Computed values

| crystal | space group | functional | result |
|---|---|---|---|
| tetragonal Sn₂AuAgSr | I4̄m2 | r²SCAN | unscreened plasma energy of free electrons 5.48 eV; least unscreened plasma energy over polarisations 4.94 eV; lowest plasmon 11.67 eV; sunlight absorbed by an opaque piece 44 %; daylight through a 10 nm film 29 %; width of hyperbolic range 0.00 eV |
| tetragonal AlZn₈ | I4/mmm | r²SCAN | unscreened plasma energy of free electrons 10.63 eV; least unscreened plasma energy over polarisations 10.40 eV; lowest plasmon 12.53 eV; plasmonic quality −ε1/ε2 at 633 nm 8.0; sunlight absorbed by an opaque piece 8 %; daylight through a 10 nm film 26 % |
| CaLa3P4 | Pm-3m | r²SCAN+rVV10 | unscreened plasma energy of free electrons 2.89 eV; lowest plasmon 10.54 eV; sunlight absorbed by an opaque piece 68 %; daylight through a 10 nm film 59 %; mean interband ε2 from 800 to 2500 nm 6.7 |
| cubic Rh₄AgTe₈ | F4̄3m | r²SCAN+rVV10 | unscreened plasma energy of free electrons 2.52 eV; lowest plasmon 17.74 eV; sunlight absorbed by an opaque piece 53 %; daylight through a 10 nm film 30 %; mean interband ε2 from 800 to 2500 nm 22 |
| hexagonal Au₃AgPd₃ | P6₃/m | r²SCAN | unscreened plasma energy of free electrons 4.74 eV; least unscreened plasma energy over polarisations 4.54 eV; lowest plasmon 22.59 eV; plasmonic quality −ε1/ε2 at 633 nm 0.34; sunlight absorbed by an opaque piece 37 %; daylight through a 10 nm film 26 % |
| trigonal Zn₆RhBa₂ | P3̄m1 | r²SCAN | unscreened plasma energy of free electrons 4.18 eV; least unscreened plasma energy over polarisations 3.92 eV; lowest plasmon 10.19 eV; plasmonic quality −ε1/ε2 at 633 nm 0.40; sunlight absorbed by an opaque piece 39 %; daylight through a 10 nm film 34 % |
| VRh4Pt4 | I4/mmm | r²SCAN | unscreened plasma energy of free electrons 5.51 eV; least unscreened plasma energy over polarisations 5.37 eV; plasmonic quality −ε1/ε2 at 633 nm 0.82; sunlight absorbed by an opaque piece 22 %; daylight through a 10 nm film 10 %; width of hyperbolic range 0.00 eV |
| BaZn2In2 | I4/mmm | r²SCAN | unscreened plasma energy of free electrons 5.32 eV; least unscreened plasma energy over polarisations 5.11 eV; lowest plasmon 10.60 eV; plasmonic quality −ε1/ε2 at 633 nm 0.08; sunlight absorbed by an opaque piece 39 %; daylight through a 10 nm film 24 % |
| Sr2Pt4SnAs3 | P-4m2 | r²SCAN | unscreened plasma energy of free electrons 4.23 eV; least unscreened plasma energy over polarisations 3.28 eV; lowest plasmon 14.16 eV; plasmonic quality −ε1/ε2 at 633 nm 0.32; sunlight absorbed by an opaque piece 43 %; daylight through a 10 nm film 40 % |
| CaMgPd2Al2 | P-3m1 | r²SCAN | unscreened plasma energy of free electrons 6.20 eV; least unscreened plasma energy over polarisations 4.39 eV; lowest plasmon 2.68 eV; width of clear window above plasmon 0.00 eV; plasmonic quality −ε1/ε2 at 633 nm 1.1; sunlight absorbed by an opaque piece 28 % |
| monoclinic Zn₂AuAg₈ | C2/m | r²SCAN | unscreened plasma energy of free electrons 8.07 eV; least unscreened plasma energy over polarisations 7.52 eV; plasmonic quality −ε1/ε2 at 633 nm 6.7; sunlight absorbed by an opaque piece 11 %; daylight through a 10 nm film 53 %; width of hyperbolic range 0.00 eV |
| orthorhombic CrWV | Cmcm | r²SCAN | unscreened plasma energy of free electrons 5.94 eV; least unscreened plasma energy over polarisations 5.40 eV; lowest plasmon 11.05 eV; sunlight absorbed by an opaque piece 36 %; daylight through a 10 nm film 14 %; width of hyperbolic range 0.00 eV |
| monoclinic PdIrSr₆ | C2/m | r²SCAN+rVV10 | unscreened plasma energy of free electrons 2.36 eV; least unscreened plasma energy over polarisations 2.08 eV; lowest plasmon 5.61 eV; plasmonic quality −ε1/ε2 at 633 nm 0.54; sunlight absorbed by an opaque piece 45 %; daylight through a 10 nm film 49 % |
| tetragonal Al₄RhLaSi₂ | P4/mmm | r²SCAN | unscreened plasma energy of free electrons 3.78 eV; least unscreened plasma energy over polarisations 3.11 eV; lowest plasmon 15.77 eV; sunlight absorbed by an opaque piece 43 %; daylight through a 10 nm film 21 %; width of hyperbolic range 0.00 eV |
| Y2Pd3Zn | P63/mmc | r²SCAN | unscreened plasma energy of free electrons 3.97 eV; least unscreened plasma energy over polarisations 3.21 eV; lowest plasmon 10.36 eV; plasmonic quality −ε1/ε2 at 633 nm 0.21; sunlight absorbed by an opaque piece 40 %; daylight through a 10 nm film 25 % |
| Mg3Au4Zn4 | Immm | r²SCAN | unscreened plasma energy of free electrons 6.42 eV; least unscreened plasma energy over polarisations 5.93 eV; lowest plasmon 9.33 eV; plasmonic quality −ε1/ε2 at 633 nm 1.5; sunlight absorbed by an opaque piece 18 %; daylight through a 10 nm film 23 % |